Computed values

Na$_2$TiNi$_2$S$_4$ in C2/m, (010) slab, 3.5 Å film by DFT (r2SCAN) → ionization potential 4.63 eV
Ba$_2$Sn$_3$O$_8$ in C2/m, (110) slab, 11.4 Å film by DFT (r2SCAN) → ionization potential 5.09 eV
perovskite calcium metaplumbate, (100) slab, 5.9 Å film by DFT-PBEsol → ionization potential 5.75 eV
K5AuI4 in I4/mmm, (100) surface, 9.8 Å film by DFT-PBEsol → ionization potential 5.13 eV
BiIn$_2$Sb$_3$Te$_9$ in Cm, 2D sheet, 2 layers by r2SCAN+D3(BJ)-ATM → ionization potential 5.06 eV
CsTiSeS$_2$ in P$\bar{1}$, (110) slab, 3.4 Å film by DFT (LDA) → ionization potential 3.37 eV
Ca$_2$Pd in P$\bar{6}$2m, (10$\bar{1}$0) slab, 6.8 Å film by DFT (r2SCAN) → ionization potential 2.73 eV
MgH$_2$OCl$_2$ in Pnma, (001) slab, 5.6 Å film by DFT-PBEsol → ionization potential 5.91 eV